Ag(001)/P4mm-PbTiO$_3$(001)/Ag(001) junction in short circuit, 16 cation planes thick, ending in TiO2 below and PbO above, fcc Ag strained to fit the film, abrupt single-domain model, polarized toward the top interface, reached by spontaneous reversal from the opposite polarity, planes counted from the interface that the polarization points away from
functional: r²SCAN+rVV10
remark: not checked against measurements; the electrode is strained by up to 5.0%
density of states at the Fermi level in cation plane 13: 0.0029 per eV per cation
density of states at the Fermi level in cation plane 14: 0.017 per eV per cation
density of states at the Fermi level in cation plane 15: 0.059 per eV per cation
density of states at the Fermi level in cation plane 16: 0.32 per eV per cation

Fe(001)/P4mm-PbTiO$_3$(001)/Fe(001) junction in short circuit, 17 cation planes thick, ending in PbO, bcc Fe strained to fit the film, abrupt single-domain model, planes counted from the interface that the polarization points away from
functional: r²SCAN+rVV10
remark: not checked against measurements
density of states at the Fermi level in cation plane 13: 0.00091 per eV per cation
density of states at the Fermi level in cation plane 14: 0.011 per eV per cation
density of states at the Fermi level in cation plane 15: 0.019 per eV per cation
density of states at the Fermi level in cation plane 16: 0.33 per eV per cation
density of states at the Fermi level in cation plane 17: 0.26 per eV per cation